Computed values

Calculations on orthorhombic MnGdTlS3 (space group Cmcm) with r2SCAN+rVV10 yield an effective electron mass in the c direction of 2.3 m₀, an electron mass parallel to the a-axis of 3.3 m₀ and an effective electron mass in the b direction of 16 m₀.